Relaxed structures from a DFT study of atomic H adsorbed on Si-terminated NiSi2(111) precovered with 7.8 H per nm²

They can include metastable forms and reference structures, such as a clean host or a free molecule. Learned potentials proposed many of the starting structures, and made any amorphous part.

A slab (H10Ni36Si72), relaxed in rev-vdW-DF2 with the first 54 atoms held:
118
Lattice="11.5344 0 0 -5.7672 9.9891 0 0 0 25" pbc="T T F"
Si 0 2.22 6
Si 3.845 2.22 6
Si 7.69 2.22 6
Si -1.922 5.55 6
Si 1.922 5.55 6
Si 5.767 5.55 6
Si -3.845 8.879 6
Si 0 8.879 6
Si 3.845 8.879 6
Ni 1.922 1.11 6.785
Ni 5.767 1.11 6.785
Ni 9.612 1.11 6.785
Ni 0 4.44 6.785
Ni 3.845 4.44 6.785
Ni 7.69 4.44 6.785
Ni -1.922 7.769 6.785
Ni 1.922 7.769 6.785
Ni 5.767 7.769 6.785
Si 0 0 7.57
Si 3.845 0 7.57
Si 7.69 0 7.57
Si -1.922 3.33 7.57
Si 1.922 3.33 7.57
Si 5.767 3.33 7.57
Si -3.845 6.659 7.57
Si 0 6.659 7.57
Si 3.845 6.659 7.57
Si 1.922 1.11 9.139
Si 5.767 1.11 9.139
Si 9.612 1.11 9.139
Si 0 4.44 9.139
Si 3.845 4.44 9.139
Si 7.69 4.44 9.139
Si -1.922 7.769 9.139
Si 1.922 7.769 9.139
Si 5.767 7.769 9.139
Ni 0 0 9.924
Ni 3.845 0 9.924
Ni 7.69 0 9.924
Ni -1.922 3.33 9.924
Ni 1.922 3.33 9.924
Ni 5.767 3.33 9.924
Ni -3.845 6.659 9.924
Ni 0 6.659 9.924
Ni 3.845 6.659 9.924
Si 0 2.22 10.709
Si 3.845 2.22 10.709
Si 7.69 2.22 10.709
Si -1.922 5.55 10.709
Si 1.922 5.55 10.709
Si 5.767 5.55 10.709
Si -3.845 8.879 10.709
Si 0 8.879 10.709
Si 3.845 8.879 10.709
Si -1.893 3.326 12.303
Si 1.95 3.308 12.288
Si 5.801 3.309 12.288
Si -3.815 6.639 12.288
Si 0.031 6.64 12.288
Si 3.875 6.637 12.289
Si -5.736 9.968 12.292
Si -1.892 9.97 12.284
Si 1.952 9.97 12.292
Ni 0.033 2.197 13.04
Ni 3.877 2.199 13.029
Ni 7.721 2.199 13.04
Ni 1.953 5.525 13.036
Ni 5.801 5.526 13.035
Ni -3.802 8.853 13.036
Ni 0.022 8.854 13.035
Ni 3.877 8.855 13.037
Ni -1.889 5.565 13.076
Si 1.96 1.085 13.787
Si 5.798 1.086 13.787
Si 9.645 1.085 13.792
Si 0.033 4.418 13.781
Si 3.878 4.416 13.784
Si 7.724 4.42 13.783
Si 1.953 7.745 13.774
Si 5.803 7.745 13.777
Si -1.887 7.77 13.876
Si 0.055 2.175 15.504
Si 3.899 2.188 15.466
Si 7.739 2.176 15.504
Si -1.87 5.532 15.527
Si 1.984 5.498 15.49
Si 5.812 5.499 15.489
Si -3.813 8.846 15.453
Si 0.072 8.846 15.453
Si 3.898 8.836 15.497
Ni 1.985 1.053 16.033
Ni 5.81 1.052 16.034
Ni 9.664 1.064 16.035
Ni 0.051 4.398 16.021
Ni 3.898 4.394 16.028
Ni 7.744 4.399 16.023
Ni 1.973 7.724 16.015
Ni 5.822 7.724 16.018
Ni -1.871 7.784 16.182
Si -1.87 3.282 16.88
Si 1.978 3.284 16.89
Si 5.818 3.283 16.892
Si 0.093 6.594 16.89
Si 3.897 6.616 16.889
Si 7.703 6.595 16.892
Si -5.721 9.944 16.887
Si 1.981 9.943 16.887
Si 3.899 0.045 16.978
H -1.871 8.265 17.635
H -1.878 3.324 18.382
H 1.946 3.289 18.394
H 5.827 3.287 18.395
H 0.101 6.578 18.393
H 3.883 6.642 18.392
H 7.683 6.581 18.394
H -5.686 9.924 18.39
H 1.926 9.915 18.389
H 3.885 0.313 18.46

A slab (H10Ni36Si72), relaxed in rev-vdW-DF2 with the first 54 atoms held:
118
Lattice="11.5344 0 0 -5.7672 9.9891 0 0 0 25" pbc="T T F"
Si 0 2.22 6
Si 3.845 2.22 6
Si 7.69 2.22 6
Si -1.922 5.55 6
Si 1.922 5.55 6
Si 5.767 5.55 6
Si -3.845 8.879 6
Si 0 8.879 6
Si 3.845 8.879 6
Ni 1.922 1.11 6.785
Ni 5.767 1.11 6.785
Ni 9.612 1.11 6.785
Ni 0 4.44 6.785
Ni 3.845 4.44 6.785
Ni 7.69 4.44 6.785
Ni -1.922 7.769 6.785
Ni 1.922 7.769 6.785
Ni 5.767 7.769 6.785
Si 0 0 7.57
Si 3.845 0 7.57
Si 7.69 0 7.57
Si -1.922 3.33 7.57
Si 1.922 3.33 7.57
Si 5.767 3.33 7.57
Si -3.845 6.659 7.57
Si 0 6.659 7.57
Si 3.845 6.659 7.57
Si 1.922 1.11 9.139
Si 5.767 1.11 9.139
Si 9.612 1.11 9.139
Si 0 4.44 9.139
Si 3.845 4.44 9.139
Si 7.69 4.44 9.139
Si -1.922 7.769 9.139
Si 1.922 7.769 9.139
Si 5.767 7.769 9.139
Ni 0 0 9.924
Ni 3.845 0 9.924
Ni 7.69 0 9.924
Ni -1.922 3.33 9.924
Ni 1.922 3.33 9.924
Ni 5.767 3.33 9.924
Ni -3.845 6.659 9.924
Ni 0 6.659 9.924
Ni 3.845 6.659 9.924
Si 0 2.22 10.709
Si 3.845 2.22 10.709
Si 7.69 2.22 10.709
Si -1.922 5.55 10.709
Si 1.922 5.55 10.709
Si 5.767 5.55 10.709
Si -3.845 8.879 10.709
Si 0 8.879 10.709
Si 3.845 8.879 10.709
Si -1.893 3.312 12.288
Si 1.952 3.313 12.284
Si 5.797 3.315 12.288
Si -3.799 6.633 12.303
Si 0.03 6.643 12.288
Si 3.874 6.642 12.292
Si -5.737 9.973 12.292
Si -1.895 9.971 12.288
Si 1.949 9.973 12.288
Ni 0.033 2.213 13.036
Ni 3.876 2.202 13.028
Ni 7.719 2.204 13.034
Ni 1.945 5.524 13.036
Ni 5.798 5.531 13.039
Ni -3.813 8.861 13.039
Ni 0.028 8.861 13.034
Ni 3.873 8.863 13.036
Ni -1.858 5.512 13.078
Si 1.956 1.094 13.787
Si 5.799 1.091 13.785
Si 9.645 1.094 13.777
Si 3.875 4.418 13.787
Si 7.724 4.419 13.784
Si -1.888 7.75 13.784
Si 1.952 7.749 13.777
Si 5.799 7.751 13.792
Si 0.055 4.408 13.878
Si 0.045 2.17 15.454
Si 3.899 2.188 15.466
Si 7.725 2.189 15.488
Si -1.852 5.509 15.528
Si 1.988 5.535 15.454
Si 5.814 5.52 15.503
Si -3.796 8.854 15.503
Si 0.044 8.864 15.489
Si 3.89 8.853 15.494
Ni 1.961 1.096 16.032
Ni 5.809 1.085 16.028
Ni 9.657 1.086 16.018
Ni 3.876 4.413 16.032
Ni 7.74 4.412 16.024
Ni -1.874 7.739 16.024
Ni 1.966 7.742 16.018
Ni 5.811 7.744 16.035
Ni 0.098 4.383 16.184
Si 5.81 3.302 16.893
Si 9.622 3.278 16.892
Si -3.802 6.635 16.882
Si 3.894 6.638 16.887
Si 0.05 6.677 16.892
Si -5.725 9.957 16.887
Si -1.877 9.966 16.893
Si 1.969 9.962 16.89
Si 2.047 3.258 16.979
H 0.504 4.149 17.639
H 0.029 0.028 18.389
H 5.809 3.327 18.397
H 9.591 3.285 18.395
H -3.784 6.624 18.385
H 3.834 6.62 18.389
H 0.027 6.7 18.395
H -1.899 9.954 18.397
H 1.975 9.959 18.394
H 2.271 3.128 18.462

A slab (H10Ni36Si72), relaxed in rev-vdW-DF2 with the first 54 atoms held:
118
Lattice="11.5344 0 0 -5.7672 9.9891 0 0 0 25" pbc="T T F"
Si 0 2.22 6
Si 3.845 2.22 6
Si 7.69 2.22 6
Si -1.922 5.55 6
Si 1.922 5.55 6
Si 5.767 5.55 6
Si -3.845 8.879 6
Si 0 8.879 6
Si 3.845 8.879 6
Ni 1.922 1.11 6.785
Ni 5.767 1.11 6.785
Ni 9.612 1.11 6.785
Ni 0 4.44 6.785
Ni 3.845 4.44 6.785
Ni 7.69 4.44 6.785
Ni -1.922 7.769 6.785
Ni 1.922 7.769 6.785
Ni 5.767 7.769 6.785
Si 0 0 7.57
Si 3.845 0 7.57
Si 7.69 0 7.57
Si -1.922 3.33 7.57
Si 1.922 3.33 7.57
Si 5.767 3.33 7.57
Si -3.845 6.659 7.57
Si 0 6.659 7.57
Si 3.845 6.659 7.57
Si 1.922 1.11 9.139
Si 5.767 1.11 9.139
Si 9.612 1.11 9.139
Si 0 4.44 9.139
Si 3.845 4.44 9.139
Si 7.69 4.44 9.139
Si -1.922 7.769 9.139
Si 1.922 7.769 9.139
Si 5.767 7.769 9.139
Ni 0 0 9.924
Ni 3.845 0 9.924
Ni 7.69 0 9.924
Ni -1.922 3.33 9.924
Ni 1.922 3.33 9.924
Ni 5.767 3.33 9.924
Ni -3.845 6.659 9.924
Ni 0 6.659 9.924
Ni 3.845 6.659 9.924
Si 0 2.22 10.709
Si 3.845 2.22 10.709
Si 7.69 2.22 10.709
Si -1.922 5.55 10.709
Si 1.922 5.55 10.709
Si 5.767 5.55 10.709
Si -3.845 8.879 10.709
Si 0 8.879 10.709
Si 3.845 8.879 10.709
Si -1.891 3.312 12.288
Si 1.956 3.311 12.288
Si 5.798 3.317 12.295
Si -3.813 6.641 12.287
Si 0.032 6.644 12.288
Si 3.876 6.641 12.287
Si -5.735 9.972 12.288
Si -1.898 9.967 12.297
Si 1.96 9.968 12.295
Ni 0.034 2.201 13.033
Ni 3.878 2.202 13.038
Ni 7.725 2.201 13.038
Ni -1.888 5.531 13.034
Ni 1.956 5.531 13.032
Ni 5.801 5.548 13.048
Ni 0.035 8.86 13.039
Ni 3.895 8.851 13.048
Ni -3.831 8.848 13.057
Si 1.955 1.089 13.78
Si 5.803 1.091 13.791
Si 9.65 1.089 13.78
Si 0.035 4.42 13.784
Si 3.879 4.423 13.781
Si 7.726 4.423 13.777
Si -1.889 7.748 13.778
Si 1.96 7.747 13.782
Si 5.801 7.746 13.876
Si 0.07 2.194 15.483
Si 3.913 2.185 15.5
Si 7.76 2.183 15.499
Si -1.844 5.509 15.485
Si 1.982 5.507 15.479
Si 5.835 5.503 15.473
Si -3.778 8.842 15.492
Si 0.07 8.843 15.501
Si 3.903 8.849 15.473
Ni 1.99 1.069 16.021
Ni 5.837 1.075 16.036
Ni 9.685 1.069 16.022
Ni 0.069 4.403 16.028
Ni 3.918 4.41 16.024
Ni 7.756 4.407 16.018
Ni -1.857 7.734 16.019
Ni 1.999 7.733 16.025
Ni 5.821 7.726 16.189
Si 0.07 0.015 16.901
Si -1.853 3.294 16.889
Si 1.992 3.294 16.89
Si 5.838 3.289 16.883
Si -3.732 6.597 16.899
Si 0.07 6.623 16.89
Si 3.865 6.593 16.917
Si -1.849 9.955 16.881
Si 1.988 9.956 16.885
H 5.715 7.673 17.682
H 0.069 0.086 18.401
H -1.882 3.291 18.393
H 2.002 3.286 18.394
H 5.832 3.348 18.385
H 3.752 6.537 18.414
H -3.67 6.568 18.399
H 0.056 6.648 18.393
H -1.898 9.933 18.384
H 2.022 9.935 18.389

A slab (H10Ni36Si72), relaxed in rev-vdW-DF2 with the first 54 atoms held:
118
Lattice="11.5344 0 0 -5.7672 9.9891 0 0 0 25" pbc="T T F"
Si 0 2.22 6
Si 3.845 2.22 6
Si 7.69 2.22 6
Si -1.922 5.55 6
Si 1.922 5.55 6
Si 5.767 5.55 6
Si -3.845 8.879 6
Si 0 8.879 6
Si 3.845 8.879 6
Ni 1.922 1.11 6.785
Ni 5.767 1.11 6.785
Ni 9.612 1.11 6.785
Ni 0 4.44 6.785
Ni 3.845 4.44 6.785
Ni 7.69 4.44 6.785
Ni -1.922 7.769 6.785
Ni 1.922 7.769 6.785
Ni 5.767 7.769 6.785
Si 0 0 7.57
Si 3.845 0 7.57
Si 7.69 0 7.57
Si -1.922 3.33 7.57
Si 1.922 3.33 7.57
Si 5.767 3.33 7.57
Si -3.845 6.659 7.57
Si 0 6.659 7.57
Si 3.845 6.659 7.57
Si 1.922 1.11 9.139
Si 5.767 1.11 9.139
Si 9.612 1.11 9.139
Si 0 4.44 9.139
Si 3.845 4.44 9.139
Si 7.69 4.44 9.139
Si -1.922 7.769 9.139
Si 1.922 7.769 9.139
Si 5.767 7.769 9.139
Ni 0 0 9.924
Ni 3.845 0 9.924
Ni 7.69 0 9.924
Ni -1.922 3.33 9.924
Ni 1.922 3.33 9.924
Ni 5.767 3.33 9.924
Ni -3.845 6.659 9.924
Ni 0 6.659 9.924
Ni 3.845 6.659 9.924
Si 0 2.22 10.709
Si 3.845 2.22 10.709
Si 7.69 2.22 10.709
Si -1.922 5.55 10.709
Si 1.922 5.55 10.709
Si 5.767 5.55 10.709
Si -3.845 8.879 10.709
Si 0 8.879 10.709
Si 3.845 8.879 10.709
Si -1.891 3.312 12.287
Si 1.952 3.319 12.295
Si 5.797 3.312 12.288
Si -3.814 6.643 12.287
Si 0.029 6.641 12.287
Si 3.875 6.642 12.287
Si -5.744 9.969 12.296
Si -1.886 9.968 12.295
Si 1.953 9.973 12.287
Ni 0.031 2.202 13.037
Ni 3.878 2.201 13.037
Ni 7.722 2.202 13.032
Ni -1.891 5.531 13.032
Ni 5.8 5.531 13.033
Ni 1.954 5.551 13.05
Ni -3.812 8.86 13.038
Ni 0.049 8.851 13.05
Ni 3.859 8.85 13.052
Si 1.956 1.091 13.791
Si 5.804 1.09 13.781
Si 9.643 1.09 13.78
Si 0.033 4.423 13.781
Si 3.879 4.423 13.778
Si 7.723 4.42 13.785
Si -1.887 7.747 13.781
Si 5.799 7.748 13.778
Si 1.956 7.749 13.876
Si 0.052 2.19 15.498
Si 3.899 2.188 15.498
Si 7.744 2.2 15.482
Si -1.878 5.513 15.481
Si 1.975 5.512 15.479
Si 5.83 5.514 15.483
Si -3.79 8.848 15.499
Si 0.046 8.853 15.477
Si 3.902 8.851 15.482
Ni 1.976 1.08 16.035
Ni 5.824 1.075 16.022
Ni 9.663 1.075 16.022
Ni 0.056 4.414 16.023
Ni 3.896 4.412 16.019
Ni 7.743 4.409 16.028
Ni -1.863 7.738 16.023
Ni 5.816 7.739 16.019
Ni 1.972 7.739 16.189
Si 7.744 0.022 16.905
Si -1.868 3.299 16.891
Si 1.977 3.293 16.883
Si 5.821 3.299 16.89
Si -3.791 6.628 16.89
Si 0.008 6.601 16.907
Si 3.944 6.602 16.902
Si -5.709 9.961 16.882
Si -1.873 9.961 16.884
H 1.945 7.74 17.686
H 7.735 0.114 18.404
H -1.86 3.294 18.395
H 5.789 3.297 18.394
H 1.969 3.353 18.385
H -0.083 6.56 18.406
H 4.013 6.563 18.402
H -3.805 6.657 18.394
H -1.841 9.942 18.387
H 5.77 9.938 18.384

A slab (H10Ni36Si72), relaxed in rev-vdW-DF2 with the first 54 atoms held:
118
Lattice="11.5344 0 0 -5.7672 9.9891 0 0 0 25" pbc="T T F"
Si 0 2.22 6
Si 3.845 2.22 6
Si 7.69 2.22 6
Si -1.922 5.55 6
Si 1.922 5.55 6
Si 5.767 5.55 6
Si -3.845 8.879 6
Si 0 8.879 6
Si 3.845 8.879 6
Ni 1.922 1.11 6.785
Ni 5.767 1.11 6.785
Ni 9.612 1.11 6.785
Ni 0 4.44 6.785
Ni 3.845 4.44 6.785
Ni 7.69 4.44 6.785
Ni -1.922 7.769 6.785
Ni 1.922 7.769 6.785
Ni 5.767 7.769 6.785
Si 0 0 7.57
Si 3.845 0 7.57
Si 7.69 0 7.57
Si -1.922 3.33 7.57
Si 1.922 3.33 7.57
Si 5.767 3.33 7.57
Si -3.845 6.659 7.57
Si 0 6.659 7.57
Si 3.845 6.659 7.57
Si 1.922 1.11 9.139
Si 5.767 1.11 9.139
Si 9.612 1.11 9.139
Si 0 4.44 9.139
Si 3.845 4.44 9.139
Si 7.69 4.44 9.139
Si -1.922 7.769 9.139
Si 1.922 7.769 9.139
Si 5.767 7.769 9.139
Ni 0 0 9.924
Ni 3.845 0 9.924
Ni 7.69 0 9.924
Ni -1.922 3.33 9.924
Ni 1.922 3.33 9.924
Ni 5.767 3.33 9.924
Ni -3.845 6.659 9.924
Ni 0 6.659 9.924
Ni 3.845 6.659 9.924
Si 0 2.22 10.709
Si 3.845 2.22 10.709
Si 7.69 2.22 10.709
Si -1.922 5.55 10.709
Si 1.922 5.55 10.709
Si 5.767 5.55 10.709
Si -3.845 8.879 10.709
Si 0 8.879 10.709
Si 3.845 8.879 10.709
Si -1.888 3.314 12.265
Si 1.952 3.31 12.286
Si 5.804 3.308 12.288
Si -3.816 6.637 12.282
Si 0.03 6.639 12.286
Si 3.882 6.643 12.312
Si -5.738 9.969 12.281
Si -1.892 9.969 12.286
Si 1.957 9.978 12.287
Ni 0.024 2.196 13.029
Ni 3.878 2.198 13.032
Ni -1.897 5.522 13.033
Ni -3.813 8.855 13.034
Ni 0.035 8.861 13.033
Ni 7.744 2.213 13.052
Ni 1.94 5.521 13.051
Ni 5.826 5.51 13.076
Ni 3.877 8.89 13.076
Si 1.961 1.086 13.778
Si 5.806 1.092 13.777
Si 0.023 4.409 13.816
Si 3.876 4.414 13.779
Si -1.886 7.75 13.777
Si 1.954 7.747 13.777
Si 5.804 7.747 13.774
Si 9.653 1.107 13.86
Si 7.744 4.412 13.862
Si 0.086 2.174 15.412
Si 7.744 2.186 15.431
Si -1.862 5.553 15.413
Si 3.895 2.179 15.483
Si 1.959 5.503 15.51
Si 5.838 5.501 15.534
Si 0.047 8.848 15.483
Si -3.78 8.853 15.481
Si 3.899 8.862 15.533
Ni 1.982 1.076 16.023
Ni 5.83 1.082 16.018
Ni 3.892 4.402 16.019
Ni -1.864 7.744 16.023
Ni 1.97 7.73 16.018
Ni 5.825 7.733 16.012
Ni 0.02 4.386 16.089
Ni 9.666 1.117 16.181
Ni 7.783 4.383 16.183
Si -1.786 3.342 16.914
Si 1.989 3.285 16.905
Si 5.77 3.274 16.893
Si 0.053 6.64 16.899
Si 3.894 6.621 16.862
Si -3.789 6.679 16.889
Si -5.666 9.926 16.893
Si 1.934 9.92 16.891
Si -1.86 9.96 16.902
H 9.678 1.86 17.665
H 8.432 4.021 17.67
H 2.004 3.315 18.409
H 5.78 3.321 18.396
H 3.895 6.639 18.365
H -3.828 6.672 18.392
H 0.071 6.654 18.403
H -5.703 9.902 18.396
H 1.964 9.919 18.393
H -1.86 9.967 18.407
